Calculated properties

According to r2SCAN ΔSCF on r2SCAN+rVV10 geometries, a surface Cu atom (bonded to 9 Cu, and to C of the adsorbate; level with the adsorbate-free surface's top heavy atom) beside the adsorbed product of the step aniline → NHPh* + H* (aniline dissociates at a bond to H) on adsorbate-free Cu (111) facet (coverage = 1.14/nm2) (remark: its lab check passed, but had no case like this; the product may have lower forms) has a Cu 2p3/2 core-level binding energy relative to EF (calibrated against one experimental peak) of 932.72 eV, a Cu 2p3/2 CLS relative to the substrate component of -0.08 eV, a Cu 2p3/2 CLS in the initial-state approximation, relative to the substrate peak of -0.25 eV and a Cu 2p3/2 core-level shift from the substrate line (final-state part only) of 0.17 eV.